Simulation summary

crystal	space group	method	volume [Å³ per atom]
CuSbTe2 (copper antimony ditelluride)	#156	HSEsol	28